r²SCAN + spin-orbit coupling predicts that Mg$_{8}$ZnN$_{6}$ (space group P6$_{3}$/mcm, no. 193) has a undoped Seebeck coefficient (a, 900 K) of -561 μV/K and a undoped Seebeck coefficient (c, 900 K) of -862 μV/K.